| Crystal | Symmetry | Case | Functional | Remark | Density of states within about 0.2 eV of the Fermi level [states/eV per atom] |
|---|---|---|---|---|---|
| ZrTiPd2Si4 | Pm | -1% biaxial strain in the (100) plane | vdW-DF-C09 | - | 0.310 |
| rhombohedral Bi2Ag2PNCl2 | R3m | at 1.5 GPa | DFT-PBE | - | 0.387 |
| orthorhombic AlCo2Sb | Pmn2_1 | - | DFT-PBE | - | 0.752 |
| SnWMoSe6 | P3m1 | - | DFT (LDA) | doubtful | 0.338 |